Computed values

- low-density a-InGaZnO4 (ρ = 5.24 g/cm³), O atom (bonded to 1 In, 1 Ga and 2 Zn; 3.76 Å from the defect) at an O vacancy holding one H (charge -1; as H on metal; the missing O was bonded to 1 In, 1 Ga and 1 Zn; nearest metals Ga at 1.5 Å, Zn at 1.7 Å, In at 2.3 Å, Zn at 3.0 Å and Zn at 3.3 Å): HSE06 on r2SCAN geometries (remark: such values missed their lab check; a learned potential made the glass; it may ionize in a larger cell; metals trap two of the electrons, and in HSE06 such forms are almost never as stable as charge +1) quadrupole coupling C_Q of ¹⁷O -3.16 MHz
- β-Si3N4(10-10) with 4.5 HBr/nm² adsorbed on the bare surface, surface area of 1.32 nm² per cell: r2SCAN+rVV10 (remark: a rebuilt layer, which a real surface needn't reach) highest occupied level of the slab's upper half (relative to vacuum) -6.24 eV, lowest unoccupied level of the slab's upper half (relative to vacuum) -1.81 eV
- clean monoclinic ZrO2(-111) slab, surface Zr atom (bonded to 6 O, and to S of the adsorbate; 1.1 Å below the adsorbate-free surface's top heavy atom) beside intact adsorbed MeSH, coverage = 0.75/nm2: PBEsol ΔSCF on r2SCAN+rVV10 geometries (remark: its lab check passed, but had no case like this; its calibration, in a metal, may not carry over; at best metastable, as a reacted form is lower; less sure for a transition metal in a compound) core-level Zr 3d5/2 binding energy (from the vacuum level of the adsorbate-free surface, calibrated to one measured line) 186.48 eV
- amorphous SiO2 with 4.1 OH per nm², band of the rock of CH3 bonded to C (mixed with the N-C stretch of CH2 bonded to C and N; C-C stretch of CH3 bonded to C; the lower in wavenumber of 2 such; one mode per cell) at the reacting site before the step O-H* + (O)2Hf(NEtMe)2* → (O)3Hf(NEtMe)* + HNEtMe (earlier: Hf(NEtMe)4 binds at O-H and loses NEtMe as HNEtMe, then the grafted group loses NEtMe as HNEtMe to another O-H), 1.5 nm² cell: r2SCAN+rVV10 (remark: not checked against measurements; one small patch, and a learned potential made the glass) infrared intensity (per cell, field normal to the surface) 24 km/mol
- In2O3 in the amorphous phase, O atom (bonded to 3 In at 2.03 to 2.07 Å), melt-quench model no. 6, without defects: r2SCAN with semicore states (remark: such values missed their lab check; a learned potential made the glass) quadrupole coupling C_Q of ¹⁷O 5.44 MHz
- bulk crystalline ScF3 in Pm-3m, etch reaction ScF3(s) + NH3(g) → ScF2(NH2)(g) + HF(g): HSE06-D3(BJ)//r2SCAN+rVV10 (remark: only r2SCAN+rVV10 has a lab check's verdict) overall reaction energy per atom removed 4.92 eV
- 4H-polytype SiC(0001) with every topmost Si atom bearing one OH, ordered monolayer of the silanetriol C7H10O3Si (O-H* + R-Si(OH)3 → O-Si(OH)2R* + H2O, R = benzyl): rev-vdW-DF2 (remark: this kind of calculation missed its lab check; on the hexagonally stacked one of this polytype's two terraces; the silanes aren't cross-linked) packing density with the lowest energy per molecule (out of 3.49, 4.07 and 4.88) 3.49 molecules/nm²
- SiH3Cl* → SiH3* + Cl* on CoSi(100) (Co/Si-terminated) with 0.6 nm⁻² of preadsorbed 1,4-diisopropyl-1,4-diazabutadiene, 1.56 nm² cell, iPr-dad: 1,4-diisopropyl-1,4-diazabutadiene: rev-vdW-DF2 Si-Cl distance in the transition state (breaking bond) 2.63 Å, magnitude of the transition state's imaginary frequency (rigid slab) 77 cm-1, net Bader charge on the adsorbate in the transition state -0.41 e, zero-point correction to the forward barrier -0.02 eV